{"formula": "reduced-density amorphous InGaZnO4 (ρ = 5.24 g cm⁻³)", "case": "O atom (bonded to 1 In, 1 Ga and 1 Zn; 3.22 Å from the defect) at interstitial H (charge -1; as H on metal; nearest metals In at 1.8 Å, In at 2.8 Å, Ga at 3.0 Å, Zn at 3.2 Å and In at 3.3 Å)", "xc": "r²SCAN", "remark": "not checked against measurements; a learned potential made the glass; usually not the lowest form at this charge; includes a lasting rearrangement of the glass; without the cell's charged background, about 0.2 eV higher per unit of positive charge; with the core hole its sign may differ", "initial-state O 1s binding-energy shift (relative to its element's mean in the defect-free film) [eV]": -0.10, "initial-state O 1s binding-energy shift (relative to the same atom without the defect) [eV]": 0.24}